With DFT (PBEsol), we obtain for NiGaP (#216) (in the NiAlP lattice) (remark: without LO-TO splitting) a top optical phonon of 253 cm-1.
With DFT (PBEsol), we obtain for TaCuAl (#189) (remark: without LO-TO splitting) a top optical phonon of 329 cm-1.
With DFT (PBEsol), we obtain for Mn2SnS4 (#65) ([010], [100] shear strain component = +2.25%) (remark: without LO-TO splitting) a top optical phonon of 303 cm-1.
Calculations on Ti2CSi (P63/mmc) (+1.5% biaxial strain in the (0001) plane) with hybrid DFT (HSE06) (remark: without LO-TO splitting) yield a top optical phonon of 637 cm-1.
Calculations on Cs3Sc2AlSb3H3 (#146) with DFT (r2SCAN) (remark: without LO-TO splitting) yield a top optical phonon of 1632 cm-1.
With DFT (r2SCAN), we obtain for Ti2ZrVGe2 (#115) (remark: without LO-TO splitting) a top optical phonon of 329 cm-1.
Calculations on CrFe2Pd2 (I4/mmm) with DFT (PBEsol) (remark: doubtful; without LO-TO splitting) yield a top optical phonon of 248 cm-1.
With MACE-MPA-0 (machine-learned potential), we obtain for CGe2Si5 (#156) ([11-20], [1-100] shear strain component = +2.25%) (remark: without LO-TO splitting) a top optical phonon of 474 cm-1.
With DFT (PBEsol), we obtain for Sr4TeSe3 (#123) (remark: without LO-TO splitting) a top optical phonon of 162 cm-1.
With DFT (PBEsol), we obtain for ScPt2Ga (I-4m2) (remark: without LO-TO splitting) a top optical phonon of 268 cm-1.
With PET-OMAD-S (machine-learned potential), we obtain for LiCaSeCl (#160) (remark: without LO-TO splitting) a top optical phonon of 351 cm-1.
With MACE-MPA-0 (machine-learned potential), we obtain for Mg2Hg2S3Se (#160) ((11-20)-plane biaxial strain: -3%) (remark: without LO-TO splitting) a top optical phonon of 345 cm-1.
With hybrid DFT (HSE06), we obtain for Ti2Co (#140) (remark: without LO-TO splitting) a top optical phonon of 295 cm-1.
With DFT (r2SCAN), we obtain for V2In (#139) (remark: without LO-TO splitting) a top optical phonon of 304 cm-1.
With DFT (PBEsol), we obtain for hafnium disilicide (#63) (in the NbSi2 lattice) (remark: without LO-TO splitting) a top optical phonon of 494 cm-1.
Calculations on β-niobium monohydride with DFT (PBEsol) (remark: without LO-TO splitting) yield a top optical phonon of 1528 cm-1.